Calculations on Mn3PdC [Pm-3m] with r²SCAN (remark: not the ground state) yield a density of states N(E) averaged over approximately E_F ± 0.2 eV of 0.775 states/eV per atom, a spin polarisation of the electronic states near the Fermi level of -65.14 % and a largest atomic spin magnetic moment of 3.487 μ_B. Calculations on In2CO [I-42d] with LDA yield a density of states N(E) averaged over approximately E_F ± 0.2 eV of 0.073 states/eV per atom. With rVV10+U, we obtain for Y2BiTe [R-3m] a density of states N(E) averaged over approximately E_F ± 0.2 eV of 0.466 states/eV per atom and a mean Fermi speed of 5.852 10⁵ m/s. Calculations on Ta4Pt3 [P6/mmm] (fixed Ta4Co3 cell) with optB86b-vdW (remark: doubtful) yield a density of states N(E) averaged over approximately E_F ± 0.2 eV of 0.450 states/eV per atom. With optPBE-vdW, we obtain for Ti3ZrRu4 [Pmmm] a density of states N(E) averaged over approximately E_F ± 0.2 eV of 0.299 states/eV per atom. With TPSS, we obtain for SrLaIr [P3m1] a density of states N(E) averaged over approximately E_F ± 0.2 eV of 0.484 states/eV per atom. With SOGGA, we obtain for Si4GeSn3 [P2] a density of states N(E) averaged over approximately E_F ± 0.2 eV of 0.048 states/eV per atom. With HSE06, we obtain for Zr3Ti3SiAs2 [P-62m] a density of states N(E) averaged over approximately E_F ± 0.2 eV of 0.279 states/eV per atom. With optB88-vdW, we obtain for LaCo2B2 [I4/mmm] (at 6 GPa) a density of states N(E) averaged over approximately E_F ± 0.2 eV of 0.423 states/eV per atom. With LDA, we obtain for YTiPO [P4/nmm] (on the lattice of YRuPO) a density of states N(E) averaged over approximately E_F ± 0.2 eV of 0.425 states/eV per atom. With r²SCAN+rVV10, we obtain for MnIr7 [Fm-3m] (remark: not the ground state) a density of states N(E) averaged over approximately E_F ± 0.2 eV of 0.994 states/eV per atom, a spin polarisation of the electronic states near the Fermi level of 41.49 % and a largest atomic spin magnetic moment of 3.603 μ_B. Calculations on GeSi7C2 [R3m] (at 4 GPa) with r²SCAN yield a density of states N(E) averaged over approximately E_F ± 0.2 eV of 0.079 states/eV per atom. With LDA, we obtain for Ca3AlO [Pm-3m] (+0.5% axial strain in the [110] direction) a density of states N(E) averaged over approximately E_F ± 0.2 eV of 0.740 states/eV per atom. With BEEF-vdW, we obtain for Mg3Sc4Ir [P4/mmm] a density of states N(E) averaged over approximately E_F ± 0.2 eV of 0.921 states/eV per atom and a spin polarisation of the electronic states near the Fermi level of 14.14 %. With PBEsol, we obtain for MnNi7 [Fm-3m] (-2.25% isotropic strain within the (001) plane) a density of states N(E) averaged over approximately E_F ± 0.2 eV of 1.265 states/eV per atom, a spin polarisation of the electronic states near the Fermi level of -51.68 %, a largest atomic spin magnetic moment of 3.088 μ_B, an E_strained − E_unstrained of 10.65 meV/atom and an average of the two in-plane principal stresses (tension taken as positive) of -7.363 GPa. Calculations on Sr2ScWS3O3 [Cm] with r²SCAN+D3(BJ)-ATM (remark: doubtful: a missing or small moment may come from starting with too little spin, or none) yield a density of states N(E) averaged over approximately E_F ± 0.2 eV of 0.253 states/eV per atom. With AM05, we obtain for HfV3P2 [I4mm] a density of states N(E) averaged over approximately E_F ± 0.2 eV of 0.803 states/eV per atom. Calculations on Ag5Sn [R32] (+3.6% isotropic strain within the (10-10) plane) with PBEsol yield a density of states N(E) averaged over approximately E_F ± 0.2 eV of 0.250 states/eV per atom, an E_strained − E_unstrained of 19.58 meV/atom and an average of the two in-plane principal stresses (tension taken as positive) of 4.883 GPa. Calculations on YZr2N3 [I4/mmm] (-0.5% biaxial strain in the (001) plane) with PBEsol yield a density of states N(E) averaged over approximately E_F ± 0.2 eV of 0.262 states/eV per atom, an E_strained − E_unstrained of 1.118 meV/atom and an average of the two in-plane principal stresses (tension taken as positive) of -2.861 GPa. With LDA, we obtain for hcp aluminum [P63/mmc] (+0.8% axial strain in the [0001] direction) a density of states N(E) averaged over approximately E_F ± 0.2 eV of 0.407 states/eV per atom, a mean Fermi speed of 15.15 10⁵ m/s, an E_strained − E_unstrained of 0.665 meV/atom and a tension-positive uniaxial stress of 0.900 GPa. With optB88-vdW, we obtain for Ti2Zn3Ga [Pmm2] a density of states N(E) averaged over approximately E_F ± 0.2 eV of 0.649 states/eV per atom. Calculations on Mg4Sc4ZnCu [Cmmm] with BEEF-vdW yield a density of states N(E) averaged over approximately E_F ± 0.2 eV of 1.108 states/eV per atom. With PBEsol, we obtain for ZrTiSi2 [Amm2] a density of states N(E) averaged over approximately E_F ± 0.2 eV of 0.326 states/eV per atom, a mean Fermi speed of 3.830 10⁵ m/s, a Hill shear modulus of 93.79 GPa, a Hill Young's modulus E_H of 233.2 GPa, a polarization-averaged intraband plasma energy of 3.217 eV and a (ρλ)_avg over directions of 23.36 10⁻¹⁶ Ω m². With HSE06, we obtain for Ru2CuNi [P4mm] (fixed Ru2PtNi cell) a density of states N(E) averaged over approximately E_F ± 0.2 eV of 0.863 states/eV per atom and a mean Fermi speed of 4.488 10⁵ m/s. With HSE06, we obtain for Mg6Zn2N [P4/mmm] a density of states N(E) averaged over approximately E_F ± 0.2 eV of 0.243 states/eV per atom. Calculations on V2NiSi2 [P4/mbm] with r²SCAN-L yield a density of states N(E) averaged over approximately E_F ± 0.2 eV of 0.897 states/eV per atom. Calculations on ScPdNi4 [F-43m] (+3% uniaxial strain along [110], other dimensions held) with SG4 yield a density of states N(E) averaged over approximately E_F ± 0.2 eV of 1.205 states/eV per atom, an E_strained − E_unstrained of 9.634 meV/atom and a tension-positive uniaxial stress of 8.128 GPa. Calculations on TiCu2 [Cmcm] with HSE06 yield a density of states N(E) averaged over approximately E_F ± 0.2 eV of 0.177 states/eV per atom. Calculations on Pb2NbO4 [I4/mmm] with SCAN+rVV10 yield a density of states N(E) averaged over approximately E_F ± 0.2 eV of 0.383 states/eV per atom. With PBEsol, we obtain for Mn5As [Cmmm] (remark: doubtful) a density of states N(E) averaged over approximately E_F ± 0.2 eV of 0.890 states/eV per atom, a spin polarisation of the electronic states near the Fermi level of 4.83 %, a Hill shear modulus of 95.73 GPa, a Hill Young's modulus E_H of 249.0 GPa, a largest atomic spin magnetic moment of 2.396 μ_B and a ν (Hill average) of 0.300. With optB88-vdW, we obtain for Ti2SnS3Se3 [P3m1] a density of states N(E) averaged over approximately E_F ± 0.2 eV of 0.185 states/eV per atom. Calculations on SrAu2Al [R-3m] with r²SCAN yield a density of states N(E) averaged over approximately E_F ± 0.2 eV of 0.410 states/eV per atom, a mean Fermi speed of 8.114 10⁵ m/s, a polarization-averaged intraband plasma energy of 6.083 eV, an ab-plane unscreened plasma frequency of 7.239 eV, a (ρλ)_avg over directions of 13.16 10⁻¹⁶ Ω m² and a basal-plane ρλ of 9.496 10⁻¹⁶ Ω m².